| Compound | Space group | Case | Theory | Result |
|---|---|---|---|---|
| orthorhombic niobium germanide Nb19Ge5 | Pmmm | spin-orbit: if heavy | r²SCAN | logarithmic mean energy of the phonons that couple in r2SCAN, with any correction for spin-orbit coupling 17.5 meV; London penetration depth without defects in r2SCAN, with any correction for spin-orbit coupling 130 nm; coherence length without defects in r2SCAN, with any correction for spin-orbit coupling 4 nm; spread of the superconducting gap over the Fermi surface in r2SCAN, with any correction for spin-orbit coupling 33 %; product of λ and the phonons' mean square energy in r2SCAN, with any correction for spin-orbit coupling 526 meV² |
| tetragonal ordered Zr0.5Ti0.5N | I41/amd | spin-orbit: if heavy | r²SCAN | logarithmic mean energy of the phonons that couple in r2SCAN, with any correction for spin-orbit coupling 24.1 meV; London penetration depth without defects 37 nm; coherence length without defects in r2SCAN, with any correction for spin-orbit coupling 28 nm; spread of the superconducting gap over the Fermi surface in r2SCAN, with any correction for spin-orbit coupling 32 %; product of λ and the phonons' mean square energy in r2SCAN, with any correction for spin-orbit coupling 1143 meV² |